Computed values

Within DFT (r2SCAN), a tantalum–indium defect pair (TaHf–InHf) in monoclinic HfO2 (P2_1/c) (most stable configuration of each charge state) (remark: not checked against measurements) is found to have a defect relaxation volume for q = 0 of -0.6 Å³, a slope of the defect formation energy versus biaxial strain in the (001) plane (tensile positive) for charge state 0 of 25 meV/% and a dE_f/dε (uniaxial stress ∥ [100], tensile ε > 0, q = 0) of 5 meV/%.

The tungsten interstitial (W_{i}) in rutile GeO2 (P4_2/mnm) (in the lowest-lying minimum on its diffusion path) was studied in hybrid DFT (HSE06) (remark: a rival form or path lies close; not checked against measurements), where its relaxation volume for q = +3, EF at the VBM equals 30.7 Å³ and its relaxation volume in charge state +3 with the Fermi level at the conduction band minimum equals 56.0 Å³.

A tellurium–bismuth defect pair (TeSi–BiSi) in Si-I (most stable configuration of each charge state) was studied in DFT (r2SCAN), where its relaxation volume for q = +1, EF at the VBM equals 27.3 Å³, its relaxation volume in charge state +1 with the Fermi level at the conduction band minimum equals 24.5 Å³, its biaxial strain coefficient of the formation energy ((001) plane, tensile strain positive) in charge state +1, Fermi energy at the valence-band maximum equals -209 meV/%, its strain derivative of the defect formation energy for uniaxial stress along [110] (tensile strain positive), charge state +1, EF at the VBM, minimum over defect orientations equals -116 meV/% and its max ∂E_form/∂ε for [110] uniaxial stress, tension positive, maximum taken over orientations, charge state q = +1, εF = VBM equals -80 meV/%.

An yttrium–silicon defect pair (YAl–SiAl) in 2H-AlN (most stable configuration of each charge state) was studied in DFT (r2SCAN) (remark: not checked against measurements), where its relaxation volume for q = +1, EF at the VBM equals 9.3 Å³, its relaxation volume in charge state +1 with the Fermi level at the conduction band minimum equals 16.0 Å³, its biaxial strain coefficient of the formation energy ((001) plane, tensile strain positive) in charge state +1, Fermi energy at the valence-band maximum equals -138 meV/%, its strain derivative of the defect formation energy for uniaxial stress along [100] (tensile strain positive), charge state +1, EF at the VBM, minimum over defect orientations equals -71 meV/% and its max ∂E_form/∂ε for [100] uniaxial stress, tension positive, maximum taken over orientations, charge state q = +1, εF = VBM equals -38 meV/%.